We ran CHGNet 0.3.0 (machine-learned potential) on cubic CrSnO4 (P213) (using the WSnO4 cell parameters) and found that its lowest q = 0 optical phonon frequency ν_opt (minus sign if imaginary) is -37.35 1/cm.
When orthorhombic SrCaSn (Pnma) is calculated with WC (remark: doubtful: it includes the strain energy of another functional's geometry), the ΔH_f is -0.72 eV/atom.
We ran SevenNet-l3i5 (machine-learned potential) on wurtzite CdTe (P63mc) and found that its lowest q = 0 optical phonon frequency ν_opt (minus sign if imaginary) is 27.27 1/cm.
We ran DFT (PBEsol) on rhombohedral YPdAu4 (R3m) (remark: doubtful: the average over energy may be far from the value at the Fermi level itself, and can even change the other way) and found that its electronic density of states near the Fermi level (within about 0.2 eV) is 0.476 states/eV per atom.
We ran MACE-MPA-0 (machine-learned potential) on Zn2CdHgS3Se (Pm) (remark: without LO-TO splitting) and found that its maximum zone-center phonon frequency (no LO-TO splitting) is 281 1/cm.
We ran DFT (PBEsol) on Ti2N2O (I4/mmm) (on the lattice of Zr2N2O) (remark: without LO-TO splitting) and found that its maximum zone-center phonon frequency (no LO-TO splitting) is 471 1/cm.
We ran optB88-vdW on cubic RuAl3 (Pm-3n) and found that its computed energy gap is 0.00 eV.
When tetragonal SnCd3Te4 (I-42m) is calculated with DFT (r2SCAN), the computed energy gap is 0.92 eV.
When tetragonal Zr2Si2SeS (P4mm) is calculated with DFT (PBEsol), the Voigt–Reuss–Hill shear modulus is 77.07 GPa, the modulus of elasticity (Hill average) is 190.0 GPa, the ω_max(Γ) of the simulation cell is 403.6 1/cm, the ν_H is 0.233, the longitudinal sound velocity v_l (polycrystalline) is 6.301 km/s and the polycrystalline transverse sound velocity is 3.720 km/s.
We ran mTASK on CsGaSe2 (C2/c) and found that its computed E_g (direct) is 4.098 eV.
We ran RPA@r2SCAN on LaSn2Sb (P4/mmm) and found that its ΔH_f is -0.56 eV/atom.
We ran DFT (PBEsol) on hexagonal YHfPt4Ga2 (P-6m2) and found that its electronic density of states near the Fermi level (within about 0.2 eV) is 0.488 states/eV per atom, its Voigt–Reuss–Hill shear modulus is 57.27 GPa, its modulus of elasticity (Hill average) is 154.1 GPa, its C11 is 258.1 GPa, its C12 is 156.7 GPa and its C13 is 107.6 GPa.
We ran TASK on monoclinic CdHgZn2Te4 (Cm) and found that its hole effective mass m_h* harmonically averaged over directions is 0.281 m_0.
When tetragonal Sc2HfGa5 (I4mm) is calculated with DFT (r2SCAN), the electronic density of states near the Fermi level (within about 0.2 eV) is 0.425 states/eV per atom.
We ran HSE12s on orthorhombic VPd2 (Immm) and found that its electronic density of states near the Fermi level (within about 0.2 eV) is 0.636 states/eV per atom and its mean carrier speed at the Fermi energy is 5.302 10⁵ m/s.
When LiAlI4 (I-4) is calculated with r2SCAN+D3(BJ), the average volume per atom is 39.0 Å3/atom.